Simulation summary

La3PbB [No. 221], constrained to the Tm3PbB lattice / DFT-r2SCAN / electronic DOS in a window of about ±0.2 eV centered on the Fermi energy 0.547 states/eV per atom
In3Al2N2As3 [R3m] / DFT-HSE06 / electronic DOS in a window of about ±0.2 eV centered on the Fermi energy 0.054 states/eV per atom
YbAu3B2 [No. 191], constrained to the YbRh3B2 lattice / SG4 / electronic DOS in a window of about ±0.2 eV centered on the Fermi energy 0.370 states/eV per atom
CdSn2Se3 [No. 71] / DFT-r2SCAN / electronic DOS in a window of about ±0.2 eV centered on the Fermi energy 0.047 states/eV per atom